GGA-PBE gives a substitutional calcium impurity at the lanthanum site (CaLa) in trigonal LaLuO2S (P3m1, trigonal) (1 in every 7, with +1.5% equibiaxial strain parallel to (0001) in the ordered crystal's frame) a net spin magnetization integrated over the cell of 1 Bohr magnetons and a highest spin moment of any atom of 0.164 Bohr magnetons. RPBE+D3 gives Bi substituting for Ca in SrCaF4 (P4/mmm) (1 in 4) a net spin magnetization integrated over the cell of 0.999 Bohr magnetons and a highest spin moment of any atom of 0.590 Bohr magnetons. GGA-PBEsol gives a neutral yttrium monovacancy (VY) (site 1 of 2) in monoclinic Y2ScAlN4 (P2/m, monoclinic) (supercell size: 32 atoms) (remark: doubtful: the moment doesn't fit the electron count, so bands are partly filled on this k-mesh) a net spin magnetization integrated over the cell of 1.538 Bohr magnetons and a highest spin moment of any atom of 0.129 Bohr magnetons. optB88-vdW predicts that a substitutional carbon impurity at the nitrogen site (CN) (next to 3 Cr and 3 W) in monoclinic W2MoCrN4 (Cm, monoclinic) (substituted fraction x = 1/12) (remark: doubtful) has a net spin magnetization integrated over the cell of 2.745 Bohr magnetons. LAK gives a neutral phosphorus monovacancy (VP) (site 6 of 7) in monoclinic GaAl6P7 (Cm, monoclinic) (supercell size: 42 atoms) a net spin magnetization integrated over the cell of 1 Bohr magnetons and a highest spin moment of any atom of 0.258 Bohr magnetons. PBE+D3(BJ) predicts that a substitutional chlorine impurity at the selenium site (ClSe) in hexagonal In2SeS (P-6m2, hexagonal) (substituted fraction x = 1/8) (remark: doubtful: the moment doesn't fit the electron count, so bands are partly filled on this k-mesh) has a net spin magnetization integrated over the cell of 0.556 Bohr magnetons and a highest spin moment of any atom of 0.037 Bohr magnetons. GGA-PBE predicts that neutral copper in an interstitial position (Cu_i) in monoclinic SnGe3Si2N8 (Pm, monoclinic) (supercell size: 28 atoms) has a net spin magnetization integrated over the cell of 1 Bohr magnetons and a highest spin moment of any atom of 0.425 Bohr magnetons. GGA-PBEsol gives a neutral oxygen monovacancy (VO) (next to 1 W) in tetragonal MoWO6 (P4mm, tetragonal) (supercell size: 32 atoms) (remark: doubtful) a net spin magnetization integrated over the cell of 0.211 Bohr magnetons and a highest spin moment of any atom of 0.028 Bohr magnetons. GGA-PBEsol gives a substitutional tantalum impurity at the germanium site (TaGe) in orthorhombic GeSiO4 (Cmmm, orthorhombic) (substituted fraction x = 1/4) a net spin magnetization integrated over the cell of 0.968 Bohr magnetons and a highest spin moment of any atom of 0.640 Bohr magnetons. PW91 gives a substitutional indium impurity at the tin site (InSn) (site 1 of 2) in rhombohedral MgCdSn2O6 (R3, rhombohedral) (substituted fraction x = 1/8) a net spin magnetization integrated over the cell of 1 Bohr magnetons and a highest spin moment of any atom of 0.104 Bohr magnetons. PW91 predicts that a substitutional bismuth impurity at the lead site (BiPb) in a sheet of PbFI (biaxial ε∥ = +1.5%, doping level 1 in 8) has a net spin magnetization integrated over the cell of 1 Bohr magnetons and a highest spin moment of any atom of 0.423 Bohr magnetons. r²SCAN gives a substitutional tantalum impurity at the molybdenum site (TaMo) in trigonal WMoSTe3 (P3m1, trigonal) (substituted fraction x = 1/4) (remark: doubtful: the moment doesn't fit the electron count, so bands are partly filled on this k-mesh) a net spin magnetization integrated over the cell of 0.614 Bohr magnetons and a highest spin moment of any atom of 0.121 Bohr magnetons. GGA-PBEsol predicts that a substitutional germanium impurity at the gallium site (GeGa) (site 1 of 4) in rhombohedral Ga4Al3PAs6 (R3m, rhombohedral) (25% Ge-doped) (remark: doubtful) has a net spin magnetization integrated over the cell of 0.080 Bohr magnetons and a highest spin moment of any atom of 0.024 Bohr magnetons. GGA-PBE predicts that a substitutional rhodium impurity at the iron site (RhFe) in rhombohedral CoFe (R-3m, rhombohedral) (substituted fraction x = 1/16) (remark: doubtful) has a net spin magnetization integrated over the cell of 64.97 Bohr magnetons. revTPSS gives a substitutional zinc impurity at the sodium site (ZnNa) in nitratine (NaNO3) (R-3c, rhombohedral) (substituted fraction x = 1/8) (remark: doubtful: the moment doesn't fit the electron count, so bands are partly filled on this k-mesh) a net spin magnetization integrated over the cell of 0.899 Bohr magnetons and a highest spin moment of any atom of 0.069 Bohr magnetons. r²SCAN predicts that a substitutional barium impurity at the calcium site (BaCa) in tetragonal CaMnF4 (I4/mcm, tetragonal) (substituted fraction x = 1/4) has a net spin magnetization integrated over the cell of 20 Bohr magnetons and a highest spin moment of any atom of 4.179 Bohr magnetons.